formula	case	theory	remark	thermochemical threshold energy at 0 K [eV]
gas-phase electron–IrFCl collision process yielding the IrF⁺ fragment ion, a neutral Cl atom and 2 free electrons	-	ωB97M-V//ωB97X-D3(BJ)	not checked against measurements	13.40
gas-phase dissociative ionization e⁻ + Ru(allyl)(cod) → Ru(cod)⁺ + allyl + 2 e⁻	cod: 1,5-cyclooctadiene	r2SCAN-D4//ωB97X-D3(BJ)	not checked against measurements	8.83
neutral loss of CO on electron ionization of gaseous Mo(CO)4(PF3) (products: Mo(CO)3(PF3)⁺ + CO + 2 e⁻)	-	r2SCAN-D4//ωB97X-D3(BJ)	not checked against measurements	10.02
the gas-phase dissociative electron attachment e⁻ + Ir(C5Me5)(C2H4)2 → Ir(C2H4)2 + C5Me5⁻	-	r2SCAN-D4//ωB97X-D3(BJ)	not checked against measurements	2.47
gas-phase dissociative electron attachment e⁻ + aniline → C6H6N (SMILES [NH]c1ccccc1) + H⁻	-	ωB97M-V//ωB97X-D3(BJ)	not checked against measurements	3.13
electron-impact dissociative attachment of MnCl(CO)3 gas forming Mn(CO)3 and Cl⁻	-	r2SCAN-D4//ωB97X-D3(BJ)	not checked against measurements; the double hybrid and the other functionals disagree	0.79
gas-phase dissociative ionization e⁻ + GaMe3(NH3) → GaMe3 + NH3⁺ + 2 e⁻	-	ωB97M-V//ωB97X-D3(BJ)	not checked against measurements	10.77
gas-phase DEA reaction GeOBr$_{2}$ + e⁻ → GeBr$_{2}$ + O⁻	-	ωB97M-V//ωB97X-D3(BJ)	not checked against measurements; unsure, as CCSD(T) disagrees	1.77